Crystal  Symmetry  System  Method  Remark  Highest-frequency Γ mode without LO–TO splitting [cm-1]
IrRuZrSc  F-43m, no. 216  -  DFT-PBEsol  without LO-TO splitting  264
Mn3Al2Hf  P4/mmm, no. 123  -  PET-OMat-S (machine-learned potential)  doubtful: it relaxed to a cell whose proportions differ from the given one's by over 8%; without LO-TO splitting  304
CrNb3C4  Pm-3m, no. 221  +2% biaxial strain in the (001) plane  HISS  without LO-TO splitting  656
TiW2Al2  P4/mbm  -  MACE-MPA-0 (machine-learned potential)  without LO-TO splitting  497
chalcopyrite TlAgSe2  -  -2.25% biaxial strain in the (100) plane  DFT (r2SCAN)  without LO-TO splitting  177
TiNbSi2As2  P4mm  -  PET-OMat-S (machine-learned potential)  without LO-TO splitting  374
TaRbSI4  C2, no. 5  -  PET-OMat-S+D3(BJ) (machine-learned potential)  without LO-TO splitting  452
GeSbTe3  P21/m  at 0.5 GPa  r2SCAN+rVV10  without LO-TO splitting  190